Computed values

compound  space group  system  method  lowest zone-center optical phonon frequency (negative if imaginary) [1/cm]
trigonal ordered In0.5Ga0.5Te  P3m1, trigonal  +2.4% (0001) biaxial strain, out-of-plane dimension fixed  r2SCAN+D3(BJ)  14.65
Mg4Te3S  Cm  -  PET-OMAD-S (machine-learned potential)  36.46